Computed values

* amorphous InGaZnO$_4$ (a-InGaZnO$_4$), O atom (bonded to 1 Ga and 3 Zn; 3.32 Å from the defect) at an O vacancy (charge +2; the missing O was bonded to 1 In, 2 Ga and 1 Zn; nearest metals In at 2.3 Å, Zn at 2.3 Å, Ga at 2.4 Å, Ga at 2.7 Å and Ga at 2.9 Å): HSE06 on r²SCAN geometries (remark: such values missed their lab check; a learned potential made the glass; includes a lasting rearrangement of the glass) NQCC C_Q for ¹⁷O -3.99 MHz
* α-quartz SiO$_2$ (P3$_2$21), $\mathrm{Ge_{Si}}$-$\mathrm{F_{i}}$, charge 0, spin 1/2, about C1 symmetry, nucleus: Ge with 4 O at 1.72 to 1.97 Å and 1 F at 1.82 Å, part of the defect, 1.97 Å from the atom with the most spin: PBEsol on HSE06 geometries (remark: HSE06, which gave the structure, may spread the hole too far) nuclear quadrupole coupling constant C$_Q$ of ⁷³Ge -33.2 MHz, Voronoi atomic spin population ρ -0.008 electrons
* rutile SnO$_2$, $\mathrm{Al_{Sn}}$ center, charge +1, spin 1, about C1 symmetry, nucleus: O with 1 Al at 2.09 Å and 2 Sn at 2.21 to 2.23 Å, with the most spin, mean of 2 alike: r²SCAN on HSE06 geometries (remark: in a test radical the isotropic part was over 25% off the all-electron value) isotropic hyperfine parameter a for ¹⁷O -46.9 MHz, ¹⁷O anisotropic hfi parameter (A∥ − a)/2 -56.2 MHz
* reaction AlH(dmap)* → Al(dmap)* + H* on Cu(111), dmap: 1-dimethylamino-2-propoxide: harmonic transition-state theory on optB88-vdW//rev-vdW-DF2 (remark: the same calculation in rev-vdW-DF2 missed its lab check on barriers) log₁₀ of the forward rate constant k$_f$ (s⁻¹) at 200 °C 12.7, log₁₀ of the forward rate constant k$_f$ (s⁻¹) at 300 °C 12.8, log₁₀ of the forward rate constant k$_f$ (s⁻¹) at 400 °C 12.9, base-10 logarithm of the per-site reverse rate constant in s⁻¹ at 300 °C and unit coverages 11.7